Ag2Cu3NiSn2 (space group Pmm2, #25), neutral nickel antisite on the silver site, 32-atom simulation cell / r2SCAN / density of states within about 0.4 eV of the Fermi level 0.377 states/eV per atom